First-principles data

We ran r2SCAN+rVV10 with HSE06 band edges on a selenium self-interstitial (Se_i) in rhombohedral ordered GeTe0.5Se0.5 (space group No. 160) (in the growth that favours it most) (remark: further charges may be stable) and found that its defect formation enthalpy with the Fermi energy at midgap is 0.62 eV. We ran r²SCAN on the (10-14) surface plane of rhombohedral BeB12C2 (space group No. 166) (terminated by half a layer of Be, with 3 B beneath) and found that its calculated band gap energy at the crystal face is 0.00 eV.